DFT results

Compound & Case & Method & Remark & Result \\
\hline
free pair of neutral xenon and tantalum atoms & lowest-lying state found, measured from the free-atom dissociation limit & scalar-relativistic PBE0 & not checked against measurements; lacks spin-orbit coupling, which matters here & interaction potential at an internuclear distance of 3.25 Å 0.076 eV; interaction potential at an internuclear distance of 3.5 Å 0.028 eV \\
free pair of neutral beryllium and carbon atoms & lowest-lying state found, measured from the free-atom dissociation limit & scalar-relativistic Hartree-Fock & not checked against measurements & interaction potential at an internuclear distance of 0.6 Å 50.33 eV; interaction potential at an internuclear distance of 0.7 Å 33.49 eV; interaction potential at an internuclear distance of 0.8 Å 22.45 eV; interaction potential at an internuclear distance of 0.9 Å 14.77 eV; interaction potential at an internuclear distance of 1 Å 9.458 eV; interaction potential at an internuclear distance of 1.1 Å 4.558 eV \\
free pair of neutral rubidium and strontium atoms & lowest-lying state found, measured from the free-atom dissociation limit & scalar-relativistic r2SCAN & not checked against measurements & interaction potential at an internuclear distance of 0.3 Å 8915.0 eV; interaction potential at an internuclear distance of 0.35 Å 5984.6 eV; interaction potential at an internuclear distance of 0.4 Å 4159.7 eV; interaction potential at an internuclear distance of 0.45 Å 3022.2 eV; interaction potential at an internuclear distance of 0.5 Å 2232.6 eV; interaction potential at an internuclear distance of 0.6 Å 1200.8 eV \\
free pair of neutral oxygen and cesium atoms & lowest-lying state found, measured from the free-atom dissociation limit & scalar-relativistic LDA & not checked against measurements & interaction potential at an internuclear distance of 0.2 Å 7974.5 eV; interaction potential at an internuclear distance of 0.25 Å 4908.6 eV; interaction potential at an internuclear distance of 0.3 Å 3240.7 eV; interaction potential at an internuclear distance of 0.35 Å 2257.2 eV; interaction potential at an internuclear distance of 0.4 Å 1617.3 eV; interaction potential at an internuclear distance of 0.45 Å 1172.0 eV \\
an isolated pair of neutral Li and In atoms & lowest electronic state found, relative to the separate atoms & scalar-relativistic PBE0 & not checked against measurements & interaction potential at an internuclear distance of 0.8 Å 79.25 eV; interaction potential at an internuclear distance of 0.9 Å 50.55 eV; interaction potential at an internuclear distance of 1 Å 32.95 eV; interaction potential at an internuclear distance of 1.1 Å 22.02 eV; interaction potential at an internuclear distance of 1.2 Å 15.07 eV; interaction potential at an internuclear distance of 1.3 Å 10.48 eV \\
free pair of neutral zinc and rhenium atoms & lowest-lying state found, measured from the free-atom dissociation limit & scalar-relativistic ωB97M-V & not checked against measurements & interaction potential at an internuclear distance of 0.35 Å 7874.4 eV; interaction potential at an internuclear distance of 0.4 Å 5320.2 eV; interaction potential at an internuclear distance of 0.45 Å 3727.1 eV; interaction potential at an internuclear distance of 0.5 Å 2678.6 eV; interaction potential at an internuclear distance of 0.6 Å 1423.0 eV; interaction potential at an internuclear distance of 0.7 Å 772.9 eV \\
an isolated pair of neutral Al and Co atoms & lowest electronic state found, relative to the separate atoms & scalar-relativistic ωB97M-V & not checked against measurements & interaction potential at an internuclear distance of 0.15 Å 11782.7 eV; interaction potential at an internuclear distance of 0.2 Å 6743.1 eV; interaction potential at an internuclear distance of 0.25 Å 4306.8 eV; interaction potential at an internuclear distance of 0.3 Å 2827.1 eV; interaction potential at an internuclear distance of 0.35 Å 1902.7 eV; interaction potential at an internuclear distance of 0.4 Å 1324.7 eV \\
free pair of neutral tin and lanthanum atoms & lowest-lying state found, measured from the free-atom dissociation limit & scalar-relativistic LDA & not checked against measurements & interaction potential at an internuclear distance of 0.35 Å 10049.9 eV; interaction potential at an internuclear distance of 0.4 Å 7004.1 eV; interaction potential at an internuclear distance of 0.45 Å 5007.4 eV; interaction potential at an internuclear distance of 0.5 Å 3670.5 eV; interaction potential at an internuclear distance of 0.6 Å 2013.2 eV; interaction potential at an internuclear distance of 0.7 Å 1192.6 eV \\
free pair of neutral beryllium and cobalt atoms & lowest-lying state found, measured from the free-atom dissociation limit & scalar-relativistic MP2 & not checked against measurements; far from CCSD(T), as second order isn't enough & interaction potential at an internuclear distance of 1 Å 14.53 eV; interaction potential at an internuclear distance of 1.5 Å -1.334 eV \\
free pair of neutral chromium and arsenic atoms & lowest-lying state found, measured from the free-atom dissociation limit & scalar-relativistic r2SCAN & not checked against measurements & interaction potential at an internuclear distance of 0.25 Å 8426.4 eV; interaction potential at an internuclear distance of 0.3 Å 5484.2 eV; interaction potential at an internuclear distance of 0.35 Å 3783.1 eV; interaction potential at an internuclear distance of 0.4 Å 2608.6 eV; interaction potential at an internuclear distance of 0.45 Å 1806.9 eV; interaction potential at an internuclear distance of 0.5 Å 1287.7 eV \\
free pair of neutral neon and iron atoms & lowest-lying state found, measured from the free-atom dissociation limit & scalar-relativistic CCSD(T) & not checked against measurements & interaction potential at an internuclear distance of 0.45 Å 720.0 eV; interaction potential at an internuclear distance of 0.5 Å 514.9 eV; interaction potential at an internuclear distance of 0.6 Å 283.6 eV; interaction potential at an internuclear distance of 0.7 Å 170.9 eV; interaction potential at an internuclear distance of 0.8 Å 108.9 eV; interaction potential at an internuclear distance of 0.9 Å 70.18 eV \\
an isolated pair of neutral Kr and Sr atoms & lowest electronic state found, relative to the separate atoms & scalar-relativistic r2SCAN & not checked against measurements & interaction potential at an internuclear distance of 2.2 Å 3.581 eV; interaction potential at an internuclear distance of 2.4 Å 1.875 eV; interaction potential at an internuclear distance of 2.6 Å 1.017 eV; interaction potential at an internuclear distance of 2.8 Å 0.586 eV; interaction potential at an internuclear distance of 3 Å 0.363 eV; interaction potential at an internuclear distance of 3.25 Å 0.217 eV \\
free pair of neutral barium and tantalum atoms & lowest-lying state found, measured from the free-atom dissociation limit & scalar-relativistic LDA & not checked against measurements; lacks spin-orbit coupling, which matters here & interaction potential at an internuclear distance of 2 Å 1.711 eV; interaction potential at an internuclear distance of 2.2 Å -0.768 eV; interaction potential at an internuclear distance of 2.4 Å -1.779 eV; interaction potential at an internuclear distance of 2.6 Å -2.223 eV \\
an isolated pair of neutral O and Y atoms & lowest electronic state found, relative to the separate atoms & scalar-relativistic MP2 & not checked against measurements & interaction potential at an internuclear distance of 1.3 Å 1.786 eV; interaction potential at an internuclear distance of 1.4 Å -2.639 eV; interaction potential at an internuclear distance of 1.5 Å -5.386 eV \\
an isolated pair of neutral Si and Sb atoms & lowest electronic state found, relative to the separate atoms & scalar-relativistic Hartree-Fock & not checked against measurements & interaction potential at an internuclear distance of 0.7 Å 491.2 eV; interaction potential at an internuclear distance of 0.8 Å 299.2 eV; interaction potential at an internuclear distance of 0.9 Å 186.0 eV; interaction potential at an internuclear distance of 1 Å 119.8 eV; interaction potential at an internuclear distance of 1.1 Å 79.76 eV; interaction potential at an internuclear distance of 1.2 Å 54.28 eV \\
an isolated pair of neutral B and Ga atoms & lowest electronic state found, relative to the separate atoms & scalar-relativistic CCSD(T) & not checked against measurements & interaction potential at an internuclear distance of 1.4 Å 3.892 eV; interaction potential at an internuclear distance of 1.5 Å 1.654 eV; interaction potential at an internuclear distance of 1.6 Å 0.195 eV; interaction potential at an internuclear distance of 1.8 Å -1.249 eV \\